At the Meep, on r2SCAN level, Sc4Co3Ru (P4/mmm) shows a wire-grid polarisation extinction ratio for 193 nm light of 11.9 dB and a WGP transmittance at 193 nm of 29 %.
According to Meep, on r2SCAN+U with the gap of HSE06, Y3VO6 (R-3) has a wire-grid polarisation extinction ratio for 193 nm light of 4.9 dB and a WGP transmittance at 193 nm of 72 %.
At the Meep, on r2SCAN with the gap of HSE06 level, RbMg4Bi3 (P4/mmm) shows a wire-grid polarisation extinction ratio for 193 nm light of 7.4 dB and a WGP transmittance at 193 nm of 25 %.
At the Meep, on r2SCAN+D4 level, Bi4TeSe2 (R-3m) shows a wire-grid polarisation extinction ratio for 193 nm light of 6.4 dB and a WGP transmittance at 193 nm of 19 %.
According to Meep, on r2SCAN with the gap of HSE06, Ag5Cr2F12 (C2/m) has a wire-grid polarisation extinction ratio for 193 nm light of 4.3 dB and a WGP transmittance at 193 nm of 66 %.
At the Meep, on r2SCAN with the gap of HSE06 level, orthorhombic ZnSiN2 shows a wire-grid polarisation extinction ratio for 193 nm light of 7.2 dB and a WGP transmittance at 193 nm of 48 %.
According to Meep, on r2SCAN, quadruple perovskite DyCu3Mn4O12 has a wire-grid polarisation extinction ratio for 193 nm light of 16.5 dB and a WGP transmittance at 193 nm of 31 %.
According to Meep, on r2SCAN, In4As3Te (I-42m) has a wire-grid polarisation extinction ratio for 193 nm light of 14.5 dB and a WGP transmittance at 193 nm of 29 %.